First-principles data

Ta2Te3 (tantalum telluride) (P63/mmc), non-spin-polarized | r2SCAN+rVV10 | mass density: 9.93 g/cm^3 | energy of cohesion: 5.14 eV atom⁻¹ | N(EF): 0.385 per eV per atom